| compound | space group | method | result |
|---|---|---|---|
| CsNi2CoO6 | P-31m, trigonal | r2SCAN+U | calculated least direct gap 1.98 eV |
| Ti2NbPt3Al2Ge(0 1 0) surface | Imm2, orthorhombic | r2SCAN meta-GGA | surface energy 1.91 J/m² |
| YAlTe2Cl2 | P2/c, monoclinic | HSE06 hybrid DFT | calculated least direct gap 3.13 eV |
| MnPtO4 | I41md, tetragonal | r2SCAN meta-GGA | volume 10.1 Å³ per atom |
| Re2SeS3 | P-1, triclinic | r2SCAN+rVV10 | free path beyond which half of the heat is carried at 300 K by the Boltzmann equation in r2SCAN 194.0 nm; mean lattice thermal conductivity with one isotope of each element at 300 K by the Boltzmann equation in r2SCAN 35.57 W/(m K); share of the heat-carrying phonons' scattering that is by four-phonon collisions at 300 K by the Boltzmann equation in r2SCAN 2.0 % |
| Sc6AsSe5 | C2/m | r2SCAN meta-GGA | bulk modulus 84 GPa |
| Cu2In2Se3S | C2, monoclinic | HSE06 hybrid DFT | lattice thermal conductivity in its best direction at 300 K by the Boltzmann equation in HSE06 6.06 W/(m K) |
| Ga4SnS4 | Pa-3, cubic | r2SCAN, on the structure from HSEsol, of the electrons alone, at long wavelengths | refractive index in r2SCAN 2.744; birefringence in r2SCAN 0.000 |
| Ti3SiN2 | P63/mmc, hexagonal | r2SCAN meta-GGA | energy of formation -1.52 eV per atom |
| LiSrPbReO6 | R3, rhombohedral | Meep, on r2SCAN with the gap of HSE06 | wire-grid extinction ratio at 248 nm 18.2 dB; wire-grid transmittance at 248 nm 44 % |
| Be2SnSiP4 | P-4m2 | r2SCAN meta-GGA | energy of formation -0.34 eV per atom |
| Ag6ZnSi | P-6m2, hexagonal | r2SCAN meta-GGA | energy of formation 0.10 eV per atom |